DFT results

rhombohedral ordered In₀.₅Ga₀.₅BN₂ in R3m was studied in DFT (r2SCAN) (remark: doubtful), where its static ε_r equals 17.1.